gallium phosphide, Ga monovacancy paired with Te on the P site, charge +1, spin 3/2, about C3v symmetry, nucleus: P with 4 Ga at 2.35 to 2.38 Å, 6.68 Å from the atom with the most spin, mean of 3 alike by r2SCAN on HSE06 geometries (remark: the ground state is unsure; the isotropic part lacks core polarization) => isotropic component of the phosphorus-31 hyperfine tensor 6.34 MHz, ³¹P dipolar HFC A_dip (A∥ = A_iso + 2A_dip) 1.79 MHz